Simulation summary

At the LAK on r²SCAN geometries level, a Zn atom (bonded to 4 O; 2.77 Å from the defect) at an O vacancy holding two H (charge 0; as two H on metals; the missing O was bonded to 4 Zn; nearest metals Zn at 1.8 Å, Zn at 2.1 Å, Zn at 2.4 Å, Zn at 2.8 Å and Ga at 3.4 Å) in amorphous indium gallium zinc oxide with an atomic ratio of In:Ga:Zn = 1:3:6 (remark: such values missed their lab check; a learned potential made the glass) shows a ⁶⁷Zn quadrupolar coupling constant C_Q of 39.4 MHz.
According to r²SCAN with semicore states, a Zn atom (bonded to 4 O at 1.91 to 2.01 Å) in amorphous In-Zn oxide (In:Zn = 1:2) (defect-free, quenched sample 5) (remark: such values missed their lab check; a learned potential made the glass) has a ⁶⁷Zn quadrupolar coupling constant C_Q of -18.2 MHz.
According to LAK on r²SCAN geometries, a Zn atom (bonded to 4 O at 1.90 to 2.07 Å) (the higher in coupling of 2 such) in amorphous Ga-Zn-O with Ga:Zn = 1:5 (defect-free, melt-quenched sample 3) (remark: such values missed their lab check; a learned potential made the glass) has a ⁶⁷Zn quadrupolar coupling constant C_Q of 27.7 MHz.
At the DFT (r2SCAN) level, a Zn atom (neighbours O at 1.90, 1.99, 2.03 and 2.06 Å; nearest metal Zn at 2.68 Å; 2.35 Å from the defect) at interstitial H (charge +1; as a hydroxyl; nearest metals Zn at 2.3 Å, Zn at 2.4 Å, In at 2.5 Å, In at 2.7 Å and Zn at 2.9 Å) in amorphous In-Zn-O with In:Zn = 1:5 (remark: such values missed their lab check; a learned potential made the glass) shows a ⁶⁷Zn quadrupolar coupling constant C_Q of -25.4 MHz and an EFG asymmetry parameter η of 0.48.
At the HSE06 on r²SCAN geometries level, a Zn atom (bonded to 4 O; 3.31 Å from the defect) at an O vacancy (charge +2; the missing O was bonded to 1 Ga and 2 Zn; nearest metals Zn at 2.3 Å, Zn at 2.6 Å, Ga at 2.9 Å, Zn at 3.1 Å and Zn at 3.1 Å) in amorphous Ga-Zn-O with Ga:Zn = 1:2 (remark: such values missed their lab check; a learned potential made the glass) shows a ⁶⁷Zn quadrupolar coupling constant C_Q of 19.6 MHz.
At the LAK on r²SCAN geometries level, a Zn atom (with a share of the trapped electrons; neighbours O at 1.95, 2.04 and 2.11 Å; nearest metal In at 2.71 Å; 4.38 Å from the defect) at an O vacancy holding one H (charge -1; as H on metal; the missing O was bonded to 2 In and 1 Ga; nearest metals Ga at 2.0 Å, In at 2.4 Å, In at 2.4 Å, Zn at 3.1 Å and Ga at 3.1 Å) in amorphous indium gallium zinc oxide with an atomic ratio of In:Ga:Zn = 2:1:3 (remark: such values missed their lab check; a learned potential made the glass; it may ionize in a larger cell; metals trap two of the electrons, and in HSE06 such forms are almost never as stable as charge +1; includes a lasting rearrangement of the glass; the sign means little, as η is near 1) shows a ⁶⁷Zn quadrupolar coupling constant C_Q of 16.1 MHz and an EFG asymmetry parameter η of 0.96.
According to HSE06 on r²SCAN geometries, a Zn atom (bonded to 4 O; to 3 O without the defect; 3.34 Å from the defect) at an O vacancy (charge +2; the missing O was bonded to 4 Zn; nearest metals Zn at 2.3 Å, Zn at 2.4 Å, Zn at 2.4 Å, Zn at 3.3 Å and Zn at 3.4 Å) in amorphous InGaZnO4 (remark: such values missed their lab check; a learned potential made the glass) has a ⁶⁷Zn quadrupolar coupling constant C_Q of -34.0 MHz.
According to LAK on r²SCAN geometries, a Zn atom (bonded to 4 O at 1.96 to 2.01 Å) in amorphous Ga-Zn oxide (Ga:Zn = 1:1) (defect-free, quenched sample 7) (remark: such values missed their lab check; a learned potential made the glass) has a ⁶⁷Zn quadrupolar coupling constant C_Q of -7.7 MHz.
According to LAK on r²SCAN geometries, a Zn atom (bonded to 4 O at 1.94 to 2.12 Å) in amorphous In-Ga-Zn oxide (In:Ga:Zn = 2:3:1) (defect-free, quenched sample 6) (remark: such values missed their lab check; a learned potential made the glass) has a ⁶⁷Zn quadrupolar coupling constant C_Q of 24.0 MHz.
At the DFT (r2SCAN) level, a Zn atom (neighbours O at 1.95, 1.97, 1.98 and 2.13 Å; nearest metal Ga at 2.95 Å; 2.15 Å from the defect) at interstitial H (charge +1; as a hydroxyl; nearest metals Zn at 2.2 Å, Zn at 2.4 Å, In at 2.6 Å, Zn at 2.6 Å and Ga at 2.9 Å) in amorphous indium gallium zinc oxide with an atomic ratio of In:Ga:Zn = 1:3:2 (remark: such values missed their lab check; a learned potential made the glass; the sign means little, as η is near 1) shows a ⁶⁷Zn quadrupolar coupling constant C_Q of 19.5 MHz and an EFG asymmetry parameter η of 0.94.
At the DFT (r2SCAN) level, a Zn atom (neighbours O at 1.90, 1.98 and 2.12 Å; H at 1.75 Å; nearest metal In at 3.04 Å; 1.75 Å from the defect) at interstitial H (charge -1; as H on metal; nearest metals Zn at 1.8 Å, In at 1.8 Å, Zn at 3.2 Å, Ga at 3.4 Å and Ga at 3.7 Å) in amorphous In-Ga-Zn oxide (In:Ga:Zn = 4:1:1) (remark: such values missed their lab check; a learned potential made the glass; usually not the lowest form at this charge; includes a lasting rearrangement of the glass) shows a ⁶⁷Zn quadrupolar coupling constant C_Q of -29.2 MHz and an EFG asymmetry parameter η of 0.71.
According to DFT (r2SCAN), a Zn atom (bonded to 4 O; 3.79 Å from the defect) at an O vacancy (charge +2; the missing O was bonded to 2 Ga and 1 Zn; nearest metals Ga at 1.9 Å, Ga at 2.0 Å, Zn at 2.0 Å, Zn at 3.2 Å and Ga at 3.3 Å) in amorphous Ga-Zn oxide (Ga:Zn = 2:1) (remark: such values missed their lab check; a learned potential made the glass; includes a lasting rearrangement of the glass) has a ⁶⁷Zn quadrupolar coupling constant C_Q of -17.5 MHz and an EFG asymmetry parameter η of 0.84.
At the HSE06 on r²SCAN geometries level, a Zn atom (neighbours O at 1.98, 1.98 and 1.99 Å; H at 1.59 Å; nearest metal Zn at 2.95 Å; 1.59 Å from the defect) at an O vacancy holding one H (charge -1; as H on metal; the missing O was bonded to 1 Ga and 2 Zn; nearest metals Zn at 1.4 Å, Ga at 1.8 Å, Zn at 2.0 Å, Zn at 3.4 Å and In at 3.6 Å) in amorphous In-Ga-Zn oxide (In:Ga:Zn = 1:1:4) (remark: such values missed their lab check; a learned potential made the glass; it may ionize in a larger cell; metals trap two of the electrons, and in HSE06 such forms are almost never as stable as charge +1) shows a ⁶⁷Zn quadrupolar coupling constant C_Q of -19.4 MHz and an EFG asymmetry parameter η of 0.64.
At the DFT (r2SCAN) level, a Zn atom (bonded to 4 O; 3.03 Å from the defect) at an O vacancy holding one H (charge -1; as H on metal; the missing O was bonded to 1 In, 1 Ga and 2 Zn; nearest metals Ga at 1.5 Å, Zn at 1.9 Å, In at 2.0 Å, Zn at 2.7 Å and Zn at 2.8 Å) in amorphous In-Ga-Zn oxide (In:Ga:Zn = 5:1:6) (remark: such values missed their lab check; a learned potential made the glass; it may ionize in a larger cell; metals trap two of the electrons, and in HSE06 such forms are almost never as stable as charge +1) shows a ⁶⁷Zn quadrupolar coupling constant C_Q of -20.0 MHz and an EFG asymmetry parameter η of 0.60.
At the LAK on r²SCAN geometries level, a Zn atom (bonded to 5 O; 3.01 Å from the defect) at an O vacancy (charge +2; the missing O was bonded to 4 Zn; nearest metals Zn at 1.8 Å, Zn at 1.9 Å, Zn at 2.0 Å, Zn at 2.1 Å and Zn at 3.0 Å) in amorphous In-Zn-O with In:Zn = 1:3 (remark: such values missed their lab check; a learned potential made the glass) shows a ⁶⁷Zn quadrupolar coupling constant C_Q of 19.0 MHz.